K$_2$RbAuBr$_2$ [No. 44]
functional: hybrid DFT (HSE06)
elastic Debye temperature: 131.0 K

Ta$_3$Mo$_4$Cr [No. 123], (110) face, slab thickness = 8.9 Å
functional: DFT (r2SCAN)
surface energy: 2.85 J/m²